* Mg₄Te₃Se [No. 215]: DFT-PBEsol incompressibility 39 GPa
* LiNbOsSi [No. 216]: DFT (LDA) incompressibility 217 GPa
* Ba₂SrCaTe₄ [No. 65]: SevenNet-0 (machine-learned potential) incompressibility 29 GPa
* LaAgAlSi₂ [No. 107]: PET-OMat-S (machine-learned potential) incompressibility 81 GPa
* AuPS₂ [No. 8]: DFT (LDA) incompressibility 52 GPa
* CsSnFBr2 [P21/m]: PET-MAD-S 1.6+D3(BJ) (machine-learned potential) incompressibility 18 GPa
* TaNiGe [No. 186]: PET-OMat-S (machine-learned potential) incompressibility 177 GPa
* Cu₂Hg₂In₂Te₃S₃ [No. 1]: MACE-MPA-0 (machine-learned potential) incompressibility 41 GPa
* TiMo₅Ge₂ [No. 115]: DFT-PBEsol incompressibility 238 GPa
* BaPdO₃ [No. 186]: DFT-PBEsol incompressibility 70 GPa
* Cs₃RbPb₄I₁₂ [No. 6]: DFT-PBEsol incompressibility 13 GPa
* Zn₂HfO₄ [No. 12]: MACE-MPA-0+D3(BJ) (machine-learned potential) incompressibility 101 GPa
* Mg₄Cu₄AsP₃ [No. 107]: DFT-PBEsol incompressibility 95 GPa
* Ti6PdPt [Pm-3]: PET-OMat-S (machine-learned potential) incompressibility 144 GPa
* CaSnZnSb₂ [No. 36]: PET-MAD-S 1.6 (machine-learned potential) (remark: doubtful: it relaxed to a cell whose proportions differ from the given one's by over 8%) incompressibility 40 GPa
* ScNb₂Ru₃ [No. 123]: DFT-PBEsol incompressibility 214 GPa
* V₃WSi₂ [No. 42]: DFT-HSE06 incompressibility 235 GPa
* TiMo₂Cr [No. 123]: MACE-MPA-0 (machine-learned potential) incompressibility 235 GPa
* ZrNiGe₂ [No. 129]: MACE-MPA-0 (machine-learned potential) incompressibility 117 GPa
* V2CSn MAX phase [P63/mmc]: SevenNet-l3i5 (machine-learned potential) incompressibility 157 GPa
* PbAl₂ZrO₆ [No. 164]: MACE-MPA-0 (machine-learned potential) incompressibility 135 GPa
* AgZnInTe2Se [P1]: DFT-PBEsol incompressibility 49 GPa
* Sr₃Zn₄ [No. 71]: DFT-HSE06 incompressibility 26 GPa
* CsHg₄P₂As [No. 123]: SevenNet-0+D3(BJ) (machine-learned potential) incompressibility 26 GPa
* K₂Te₅ [No. 12]: PET-OMAD-S (machine-learned potential) incompressibility 19 GPa
* MgIrZn₂ [No. 139]: DFT-HSE06 incompressibility 130 GPa
* BaCuAs [P-6m2]: PET-OMAD-S (machine-learned potential) incompressibility 55 GPa
* HgCdSTe [No. 160]: DFT-PBEsol incompressibility 48 GPa
* Nb3Mo2Co [P4/mmm]: DFT-PBEsol incompressibility 225 GPa
* Pd2PtSn4 [C2/m]: DFT-PBEsol incompressibility 115 GPa
* ScPtPd₂ [No. 123]: HISS incompressibility 173 GPa
* Pb₃SiGe₈ [No. 1]: DFT-PBEsol incompressibility 53 GPa